Formula, Space group, Case, Method, Remark, Result
B4 ZnO, -, "defect pair of a lithium substitutional on zinc and an interstitial hydrogen atom (Li_{Zn}–H_{i}), charge 0, atom: Li with 4 O at 1.87 to 2.28 Å and 3 Zn at 2.61 Å, part of the defect", r²SCAN ΔSCF, "such values missed their lab check, which had only other elements", Li 1s core-level shift with respect to Li_Zn in the -1 charge state 0.82 eV; Li 1s initial-state CLS vs. Li_Zn (q = -1) 1.00 eV; core-hole screening contribution to the Li 1s binding-energy shift with respect to substitutional Li_Zn with charge -1 -0.18 eV
2H-MoS2, "P6_3/mmc, hexagonal", "defect pair of a carbon substitutional on sulfur and a nitrogen substitutional on sulfur (CS–NS), 2H polytype, at the measured lattice, charge -1, atom: Mo with 1 C at 2.02 Å, 1 N at 2.04 Å and 4 S at 2.38 to 2.39 Å, 2.0 Å from the defect", HSE06 ΔSCF on r²SCAN geometries, "such values missed their lab check, which had only other elements", Mo 3d core-level binding energy shift from the defect-free crystal -0.57 eV
glassy InGaZnO4, -, "Ga atom (bonded to 4 O; 2.58 Å from the defect) at an O vacancy holding two H (charge +2; as one H on metal and a hydroxyl; the missing O was bonded to 2 In, 1 Ga and 1 Zn; nearest metals In at 2.0 Å, Zn at 2.1 Å, Ga at 2.3 Å, In at 2.8 Å and Zn at 3.2 Å)", r²SCAN, "not checked against measurements; a learned potential made the glass; without the cell's charged background, about 0.2 eV higher per unit of positive charge; with the core hole its sign may differ", Ga 1s XPS binding energy shift (initial-state approximation) referenced to the mean of all Ga sites in the defect-free film 0.31 eV; change in the atom's initial-state Ga 1s binding energy on introducing the defect 0.22 eV
α-cristobalite SiO2(101) with 4.9 Cl per nm², -, "reaction HfCl4 → HfCl3* + Cl* (opening one of the surface's Si-O bonds), 1.63 nm² cell, gas at 10 Pa", transition-state theory on ωB97M-V//r²SCAN+rVV10, r2SCAN+rVV10 missed its lab check on sticking probabilities, "Arrhenius activation energy for reaction from the adsorbed state (250 °C) 2.34 eV; decadic logarithm of the rate coefficient in s⁻¹ for reaction out of the adsorbed state at 250 °C -10.9; log10(k_rev/s⁻¹) at 250 °C 7.2; log10 of the one-way (forward) rate per site in s⁻¹ at 250 °C, with no reverse reaction -20.1"
amorphous In-Ga-Zn oxide (In:Ga:Zn = 3:1:1), -, "O atom (bonded to 1 In and 2 Ga; to 1 In, 1 Ga and 1 Zn without the defect; 2.66 Å from the defect) at an O vacancy holding two H (charge 0; as two H on metals; the missing O was bonded to 2 In and 2 Zn; nearest metals Zn at 1.9 Å, In at 2.2 Å, Zn at 2.5 Å, In at 2.5 Å and Zn at 3.0 Å)", r²SCAN, not checked against measurements; a learned potential made the glass; with the core hole its sign may differ, O 1s XPS binding energy shift (initial-state approximation) referenced to the mean of all O sites in the defect-free film 0.06 eV; change in the atom's initial-state O 1s binding energy on introducing the defect -0.18 eV
the gas-phase reaction Mo(iPrCp)2H2 + NH3 → Mo(iPrCp)2H(NH2) + H2, -, -, transition-state theory on r²SCAN-D4//PBE0-D3(BJ), not checked against measurements; the barrier from the reactants' complex may be much higher, decadic logarithm of the rate per molecule (s⁻¹) at T = 200 °C with 100 Pa of the co-reactant -24.2; decadic logarithm of the rate per molecule (s⁻¹) at T = 300 °C with 100 Pa of the co-reactant -19.6; decadic logarithm of the rate per molecule (s⁻¹) at T = 400 °C with 100 Pa of the co-reactant -16.2
an O vacancy with added S near the interface of amorphous SiO2 on amorphous InGaZnO4 (model 2), -, 1.3 Å into the amorphous InGaZnO4 from interface 2, HISS, one site in one model; includes a wider rearrangement of the stack; its depth differs with its charge; the same calculation in HSE06 missed its lab check, thermodynamic charge-state transition energy (+2/0) measured from the valence band top of amorphous InGaZnO4 2.40 eV
amorphous SiO2 with one OH group to six Si (modelled as Si36O75H6), -, "reaction Si-OH + H2O → Si-OH + H2O of one molecule with one Si-OH bond, at one 1.62 Å bond picked for a low product, with the attacked Si bonded to 4 O, and the leaving O to 1 H and 1 Si at an angle of 116° to the bond", r²SCAN+rVV10, "the glass is a bond-switching model; an exchange, so it measures only a rearrangement of the glass", "ZPE correction to the reaction energy (relative to the free gas and the empty glass, by-product removed to the gas phase) 0.01 eV"
gas-phase reaction Mo((CH3)3CN)2Cl2 → Mo((CH3)3CN)2Cl + Cl, -, -, r²SCAN-D4//PBE0-D3(BJ), not checked against measurements, molar enthalpy of reaction at 298 K 421.2 kJ mol⁻¹
amorphous In-Zn oxide (In:Zn = 1:3), -, "O atom (bonded to 1 In and 3 Zn; 2.96 Å from the defect) at an O vacancy holding one H (charge -1; as H on metal; the missing O was bonded to 1 In and 3 Zn; nearest metals Zn at 1.5 Å, Zn at 1.7 Å, Zn at 1.8 Å, Zn at 2.6 Å and Zn at 2.9 Å)", HSE06 on r²SCAN geometries, "such values missed their lab check; a learned potential made the glass; metals trap two of the electrons, and in HSE06 such forms are almost never as stable as charge +1; the sign means little, as η is near 1", ¹⁷O C_Q -1.63 MHz
amorphous ZrO2 on an amorphous Al2O3 substrate, -, "interstitial H (charge +1; 2.2 Å into the amorphous Al2O3 from the interface; nearest its centre are H at 0.0 Å, O at 1.0 Å and O at 1.6 Å) in a stack", PBEsol on HSE06 geometries, atoms' shifts narrowly missed their lab check; one small model of the interface; includes a wider rearrangement of the stack, defect-induced initial-state O 1s CLS of a single atom at 1.0 Å from the centre of the defect 1.43 eV; defect-induced initial-state O 1s CLS of a single atom at 1.6 Å from the centre of the defect 0.34 eV; defect-induced initial-state Al 2p CLS of a single atom at 2.3 Å from the centre of the defect 0.53 eV; defect-induced initial-state Al 2p CLS of a single atom at 2.4 Å from the centre of the defect 0.32 eV; defect-induced initial-state O 1s CLS of a single atom at 2.7 Å from the centre of the defect 0.43 eV; defect-induced initial-state Al 2p CLS of a single atom at 2.8 Å from the centre of the defect 0.19 eV
bare W(110), -, "one impact of a neutral 35 eV Ar atom, incident along the normal, on a line that passes 0.87 Å from W at the top and 0.84 Å from W 2.1 Å below the top, slab at 0 K, depths below the host's highest atom, negative above it", r²SCAN molecular dynamics, "one trajectory, not a mean", projectile KE after 29 fs 10.99 eV; projectile KE after 36.6 fs 14.85 eV; projectile KE after 51.9 fs 18.62 eV; projectile KE after 65.2 fs 20.36 eV; projectile KE after 71.8 fs 20.54 eV; projectile KE after 84.8 fs 20.57 eV
fluorinated β-Ga2O3(010) with 11.6 F/nm², -, "reaction GaBr2* + F* + HBr(g) → GaBr3* + HF(g) at a top Ga atom (originally bonded to 3 F and 2 O), cell area 1.37 nm²", rev-vdW-DF2//r²SCAN+rVV10, "not checked against measurements; a state may be metastable; the surface is metastable, as it has a lower form", ligand uptake energy (negative = exothermic) 0.08 eV
gaseous TaF4(OiPr), -, name: tetrafluoro(isopropoxo)tantalum, ωB97X-D3(BJ), -, largest F–Ta–O bond angle 112 degrees
bixbyite In2O3, Ia-3, "Ge on In's site next to N on O's site, charge 0, C1 symmetry, local vibrational mode: the only one", PBEsol at r²SCAN's lattice, "its lab check passed, but had no case like this", ω_harm 680 cm⁻¹
"In-Ga-Zn oxide (amorphous, 2:2:1 metal atomic ratio)", -, "O atom (bonded to 3 Ga at 1.86 to 1.98 Å), non-defective cell, melt-quench realization 8", LAK on r²SCAN geometries, such values missed their lab check; a learned potential made the glass, ¹⁷O C_Q 4.30 MHz